Compound  Symmetry  Functional  rms electron velocity at the Fermi level [10⁵ m/s]  Plasma frequency along the a axis [eV]  ωp,b [eV]  Plasma frequency along the c axis [eV]
Al₁₉Co₆  C2/m  r²SCAN  3.59  1.98  3.28  2.18
Co₃FeTb₂  R-3m  r²SCAN  3.63  3.31  3.31  3.37
AlZr₃  Pm-3m  r²SCAN  4.05  3.69  3.69  3.69
L12 Ni3Sn  Pm-3m  r²SCAN  1.55  1.74  1.74  1.74